{"formula": "O vacancy in the near-interface region of Al-doped HfO2/SiO2 on Si(001)", "case": "2.3 Å into the amorphous SiO2 from interface 2, the first interface of SiO2 with HfO2, total charge 0, reaction: Si-Si + H2 → Si-H + H-Si", "xc": "HSE06", "remark": "one path at one site in one model; an end point may not be fully relaxed; the path dips below its start; not checked against measurements", "initial-state energy relative to the isolated neutral site and gas-phase H2 [eV]": 0.09}
{"formula": "a regular Al-O bond near the interface of Al2O3 on In0.5Ga0.5As(110)", "case": "1.8 Å into the amorphous Al2O3 from interface 1, the upper (110) face of In0.5Ga0.5As against Al2O3, total charge 0, reaction: Al-O + H2 → Al-H + H-O", "xc": "RPBE", "remark": "one path at one site in one model; may include a change elsewhere in the stack; not checked against measurements", "initial-state energy relative to the isolated neutral site and gas-phase H2 [eV]": 0.66, "EFS − E(site⁰) − E(H2, gas) [eV]": 1.62}